formula, system, method, remark, result
P substituting for Co at the symmetric Σ3 [1-10] tilt grain boundary with (112) boundary plane in fluorite CoSi2, A = 1.04 nm² per solute, r²SCAN, not checked against measurements, impurity segregation energy at the most favourable site with respect to a substitutional lattice site in bulk CoSi2 (negative = exothermic) -0.52 eV
P replacing Si at the coincidence interface between Si-terminated CoSi2(111) and Si-terminated 3C-SiC(111), "solute at an Si site, 1.0 Å from the interface plane, 1.10 nm² of interface per solute atom, matching 9:13 surface unit cells, rotated 13.9°, SiC at 1.5% and 1.5% strain", r²SCAN, "not checked against measurements; an idealized interface, with no sites tried inside the SiC", segregation energy relative to a substitutional site in bulk CoSi2 (negative = favorable segregation) -0.66 eV